First-principles data

CeVOTe2 (C2/m)
functional: r2SCAN
ρλ along the worst axis: 138 ×10⁻¹⁶ Ω m²
spin polarisation of the current: -2 %

Ag7Te5 (C2/m)
functional: r2SCAN+rVV10
ρλ along the worst axis: 52.5 ×10⁻¹⁶ Ω m²

Ca2AgAu4Si3 (P-4m2)
functional: r2SCAN
ρλ along the worst axis: 18.6 ×10⁻¹⁶ Ω m²

BaCa2Zn4 (Immm)
functional: r2SCAN
ρλ along the worst axis: 21.9 ×10⁻¹⁶ Ω m²